Q: What does ωB97M-V//ωB97X-D3(BJ) give for gaseous CrO (name: chromium monoxide)?
A: The Cr 4s character of the vertically ionized orbital is 61 %, the Cr 3d character of the vertically ionized orbital is 20 %, the O 2p character of the vertically ionized orbital is 10 %, the fraction of the orbital vacated by vertical ionization not spanned by the occupied free-atom shells is 8 % and the RMS radius of the orbital vacated by vertical ionization is 1.7 Å.

Task: estimate the harmonic transition-state theory on RPBE//rev-vdW-DF2 result for the reaction Ru(C2H5)Cp(CO)2* → Ru(C2H4)Cp(CO)2* + H* on Ru(10-11) (remark: a ligand is bound by another atom than usual).
Answer: log10 k_b (s⁻¹ per site, unit coverages) at 300 °C -9.1

Q: What does a collision-limit estimate on CCSD(T)//PBE0-D3(BJ) give for the gas-phase reaction VO(OiPr)3 → VO(OiPr)2 + OiPr (remark: not checked against measurements)?
A: The log10 of an upper bound on the high-pressure rate constant in s⁻¹ at 200 °C is -20.1, the log10 of an upper bound on the high-pressure rate constant in s⁻¹ at 300 °C is -12.7 and the log10 of an upper bound on the high-pressure rate constant in s⁻¹ at 400 °C is -7.5.

Q: What does DFT-LDA give for Hf0.5Zr0.5O2:Tm (18.8 cat%) in the monoclinic P21/c phase with compensating V_O on 4.69% of sites (relaxed lattice parameters and positions (zero stress), one Hf13Zr13Tm6O61 SQS, no configurational averaging) (remark: not checked against measurements)?
A: The average ion-clamped dielectric constant ε_∞ is 4.89.

Q: What does r²SCAN ΔSCF on r²SCAN+rVV10 geometries give for an N atom (in C8H25N4Sn; bonded to 2 C and Sn; one of 2 alike) of reacted Sn(NMe2)4 (turned into C8H25N4Sn (with H from the slab, on Ga and O)) on amorphous InGaZnO4 surface with OH at an areal density of 6.9 nm⁻² (θ = 0.86 nm⁻²) (remark: its lab check passed, but had no case like this; one small patch, and a learned potential made the glass; the surface is metastable, as it has a lower form; other products may be lower)?
A: The nitrogen 1s ionisation energy referred to the adsorbate-free surface's vacuum level after calibration against a single measured line is 403.29 eV.

Task: estimate the HSE06 on r²SCAN geometries result for an O atom (neighbours Ga at 1.90 Å (which has 4 O), Zn at 2.00 Å (4 O), Zn at 2.10 Å (4 O), In at 2.20 Å (3 O); 3.19 Å from the defect) at an O vacancy (charge +1; the missing O was bonded to 2 In and 2 Zn; nearest metals In at 1.9 Å, Zn at 2.1 Å, In at 2.4 Å, Zn at 2.5 Å and Zn at 3.5 Å) in amorphous phase of In-Ga-Zn-O with 2:1:3 cation stoichiometry (remark: a learned potential made the glass; this form is never the stable one in HSE06).
Answer: s-orbital spin population in the atom's PAW sphere 0.006 electrons and p-electron spin moment of the atom within its PAW sphere 0.049 electrons

Q: What does r²SCAN-D4//PBE0-D3(BJ) give for the gas-phase reaction Ir(acac)3 → Ir(acac)2 + acac (acac: acetylacetonato) (remark: not checked against measurements)?
A: The bond-breaking enthalpy at 298 K is 313.8 kJ mol⁻¹.

Q: What does r²SCAN + Boltzmann transport with a constant relaxation time give for hexagonal hafnium sulfide Hf2S [#194] (structure optimized with r2SCAN) (remark: this method missed its lab check on Hall coefficients for a constant mean free path)?
A: The ordinary low-field Hall coefficient R_H for B ∥ a at 295 K (negative for electrons) is -15.1 ×10⁻¹⁰ m³/C, the ordinary part of the weak-field Hall coefficient at 295 K for H//c (R_H < 0 if electron-like) is 1.30 ×10⁻¹⁰ m³/C and the directionally averaged low-field Hall coefficient R_0 at T = 295 K is -9.62 ×10⁻¹⁰ m³/C.

Task: estimate the r²SCAN+rVV10 result for antipolar HfO2 (orthorhombic, Pbca, No. 61) with site occupancies of 12.5% Nb (cation) and 6.25% N (anion) (relaxed lattice parameters and positions (zero stress), one Hf28Nb4O60N4 SQS, no configurational averaging) (remark: not checked against measurements).
Answer: relative energy (polar Pca2_1 phase = 0) -7.2 meV per formula unit

Task: estimate the r²SCAN with HSE06 band edges result for Hf on Si's site in β-Si3N4 [P63/m].
Answer: zero-phonon line energy E_ZPL for capture of a hole by the defect with charge -1 4.79 eV, structural relaxation energy after a defect of charge -1 captures a hole 1.24 eV, ⟨ħω⟩ (h⁺ capture, initial q = -1) 86 meV, Huang–Rhys factor S (lower bound, hole capture, q = -1) 14.3, ΔE_b (classical, nonradiative hole capture, q = -1) 2.54 eV and FWHM at room temperature of the luminescence from hole capture by a centre of charge -1 0.80 eV

Task: estimate the LAK on r²SCAN geometries result for an O atom (bonded to 2 In and 1 Zn; 3.84 Å from the defect) at an O vacancy (charge 0; the missing O was bonded to 3 In; nearest metals In at 1.4 Å, In at 2.1 Å, In at 2.4 Å, In at 3.3 Å and In at 3.3 Å) in In-Zn-O in the amorphous phase (In:Zn at. ratio 2:1) (remark: such values missed their lab check; a learned potential made the glass).
Answer: C_Q(¹⁷O) 4.38 MHz

Q: What does HSE06 on r²SCAN geometries give for As-doped Si3Ge (P-4m2, 2.08% of Si sites substituted, 7.5×10²⁰ cm⁻³) (ordered alloy, periodic array of neutral dopants, site beside 2 Si and 2 Ge, at the undoped r2SCAN lattice, site symmetry mm2, no spin-orbit coupling) (remark: not checked against measurements; another form is close in energy, and other methods may prefer it; the sampled k-points may miss some valleys)?
A: The Fermi level position with respect to the conduction band edge (E_F − E_c) is 0.372 eV.

Task: estimate the rev-vdW-DF2//r²SCAN+rVV10 result for the reaction O(surface) + F2(g) → 2 F(surface) + 1/2 O2(g) on initially bare a-Al2O3 after replacement of 0.9 O/nm² with F (2 F per O replaced) (surface unit cell of 1.11 nm²) (remark: not checked against measurements; a rebuilt layer, which a real surface needn't reach; one patch of a glass that a learned potential made; the slab may be too thin).
Answer: mean energy change of the reaction on going from zero to this coverage -5.90 eV

Q: What does HSE06-D3(BJ)//r²SCAN+rVV10 give for (cyclopentadienyl)tris(dimethylamido)hafnium adsorbed on a full inhibitor layer of methanethiol (bound by MeSH + OH* → CH3S* + H2O; 3.3 per nm²), less one molecule per cell, on amorphous HfO2 with 6.7 OH per nm² (1.19 nm² cell) (remark: not checked against measurements; one patch of a glass that a learned potential made)?
A: The energy of molecular adsorption, with negative values meaning bound is -1.50 eV.

Task: estimate the PBEsol (partly with r²SCAN force constants) + T-matrix and Boltzmann transport result for Ni_{B} in cubic BN (charge state 0, 3 unpaired spins, defect concentration 1e20 cm⁻³) (remark: the same calculation in r2SCAN missed its lab check; leaves out scattering by the defect's spin or reorientation; from a small supercell, whose images affect the defect strongly).
Answer: mean phonon-defect scattering rate at 3 THz (mass perturbation only) 0.41 ns⁻¹, mean phonon-defect scattering rate at 4 THz (mass perturbation only) 1.6 ns⁻¹, mean phonon-defect scattering rate at 6 THz (mass perturbation only) 16 ns⁻¹, mean phonon-defect scattering rate at 8 THz (mass perturbation only) 170 ns⁻¹, mean phonon-defect scattering rate at 12 THz (mass perturbation only) 130 ns⁻¹ and mean phonon-defect scattering rate at 16 THz (mass perturbation only) 70 ns⁻¹

Q: What does r²SCAN+rVV10 give for KTaO3 (perovskite) ((001) layer biaxially strained by -2%, P4mm space group, pseudocubic a axis no longer than b) (remark: not checked against measurements; the cell is polar, so this may be a frozen ferroelectric's response; the soft mode is very sensitive to the pseudopotentials)?
A: The point-charge polarization with formal ionic charges is 18.1 μC cm⁻².

Q: What does scalar-relativistic Hartree-Fock give for an isolated pair of neutral Be and Ti atoms (lowest electronic state found, relative to the separate atoms) (remark: not checked against measurements)?
A: The interatomic potential at 1.3 Å is 8.966 eV, the interatomic potential at 1.4 Å is 6.853 eV, the interatomic potential at 1.5 Å is 5.136 eV, the interatomic potential at 1.6 Å is 3.926 eV, the interatomic potential at 1.8 Å is 2.478 eV and the interatomic potential at 2 Å is 1.502 eV.

Task: estimate the G₀W₀@r²SCAN + r²SCAN relaxation energies result for Cl_{i} in LiNbO3-type LiTaO3 (remark: a lower state may be missing; the host's gap is unsure; the guest may have taken a host atom's site; not converged with the cell's size; not checked against measurements).
Answer: (1+/1-) charge transition level above the VBM 2.81 eV

Q: What does r2SCAN meta-GGA give for interstitial H near the interface of SiO2 on Si(001) (model 2) (0.1 Å into the Si from interface 2, bonded to 2 Si at charge +1, bonded to 1 Si at charge -1) (remark: one site in one model; includes a wider rearrangement of the stack; the same calculation in HSE06 missed its lab check)?
A: The E_t − E_v (+1/0), Si is 0.65 eV.

Task: estimate the RPBE + harmonic transition-state theory on rescaled rev-vdW-DF2 geometries and vibrations result for C penetration into Ir(111) (1.7 C/nm², most stable surface site → most stable subsurface site within the top 2.15 Å).
Answer: base-10 logarithm of the rate constant in s⁻¹ at 200 °C -5.4, base-10 logarithm of the rate constant in s⁻¹ at 300 °C -2.2 and base-10 logarithm of the rate constant in s⁻¹ at 400 °C 0.1

Task: estimate the r²SCAN ΔSCF result for an O atom (neighbours In at 2.13 Å (which has 6 O), In at 2.17 Å (6 O), In at 2.26 Å (6 O), In at 2.39 Å (5 O); 3.6 Å from the defect) at interstitial H (charge -1; as H on metal; nearest metals In at 1.9 Å, In at 2.0 Å, Ga at 3.0 Å, In at 3.1 Å and In at 3.4 Å) in In-Ga-O in the amorphous phase (In:Ga at. ratio 3:1) (remark: not checked against measurements; a learned potential made the glass; usually not the lowest form at this charge; includes a lasting rearrangement of the glass; without the cell's charged background, about 0.2 eV higher per unit of positive charge).
Answer: O 1s XPS binding energy shift vs. the mean over O atoms in the defect-free film -0.16 eV

Q: What does r²SCAN ΔSCF on r²SCAN+rVV10 geometries give for a C atom (bonded to H, N and 2 C; one of 2 alike) of intact adsorbed SiH3(NiPr2) on clean TiN(100) slab (θ = 0.86 nm⁻²) (remark: not checked against measurements)?
A: The initial-state part of the C 1s shift (relative to C bonded to H, N and 2 C in gaseous SiH3(NiPr2), after adding the adsorbate-free surface's work function) is -0.26 eV.

Task: estimate the r²SCAN + SOC + Boltzmann transport with a constant mean free path result for CsCl-type LuPd [#221] (structure optimized with r2SCAN) (remark: not checked against measurements).
Answer: three-axis average of the transverse orbital MR at a field-mean free path product of 100 T nm 0.36 %, three-axis average of the transverse orbital MR at a field-mean free path product of 1000 T nm 14 %, orbital Δρ/ρ (B ∥ I, three-axis average, Bℓ = 100 T nm) 0.22 % and orbital Δρ/ρ (B ∥ I, three-axis average, Bℓ = 1000 T nm) 8.2 %

Task: estimate the HSE06 hybrid DFT result for substitutional Zr on the W site with an adjacent H adatom in freestanding single-layer 2H-WS2 (remark: the same atoms are lower as another defect; such sites, shapes and spins missed their lab check).
Answer: Zr–S bond length to the nearest neighbor (q = -1) 2.50 Å, net Bader charge of Zr in the -1 charge state 1.85 e, H–S bond length to the nearest neighbor (q = -1) 1.35 Å, H height above the top atomic layer in charge state -1 1.22 Å and net Bader charge of H in the -1 charge state 0.06 e